[DFT-HSE06] NiRuY₂ (space group P4/mmm, #123), lanthanum atom occupying an yttrium lattice site (La_Y), 1 in 16: ΔE_sub = 0.6 eV
[DFT-PBEsol] TiNb₂HfO₈ (space group Pm, #6), nitrogen atom occupying an oxygen lattice site (N_O) (site 1 of 8), 1 in 16: ΔE_sub = 2.3 eV
[DFT-PBEsol] wurtzite InSb (space group P63mc), Cl substituting for Sb, 1 in 24: unit-cell edge length a = 4.608 Å, cell length c = 7.556 Å, average nearest-neighbor distance at the 4-coordinate dopant site = 2.872 Å, volumetric strain based on volume per atom = 0.258 %
[PET-OMat-S (machine-learned potential)] Al₄InTi₃N₈ (space group P3m1, #156): C44 = 65.30 GPa, max. Γ phonon freq. (computed cell) = 677.8 cm^-1, mixing energy relative to TiAlN₂ and InAlN₂ in the P3m1 structure = 40.58 meV atom⁻¹, Poisson's ratio (Voigt–Reuss–Hill average) = 0.303, polycrystalline longitudinal sound velocity = 8.073 km/s, transverse elastic wave velocity in the polycrystal = 4.293 km/s
[DFT-r2SCAN] PtFeTi₂ (space group P4/mmm, #123), tantalum atom occupying a titanium lattice site (Ta_Ti), 1 in 16: unit-cell edge length a = 2.865 Å, cell length c = 6.893 Å, average nearest-neighbor distance at the 13-coordinate dopant site = 2.780 Å, volumetric strain based on volume per atom = 0.496 %
[r²SCAN+D3(BJ)] ZrS2IBr (space group P-1), sheet, 1 layer: ionization potential = 6.4 eV
[DFT-HSE06] AlIr₄ (space group I4/m, #87), (1 1 0) slab, 8.5 Å film: calculated energy band gap = 0.0 eV
[TASK] zircon-type VLaO₄, tungsten atom occupying a vanadium lattice site (W_V), 25% W: total spin magnetic moment of the cell = 1 Bohr magnetons, maximum site-projected spin moment = 0.329 Bohr magnetons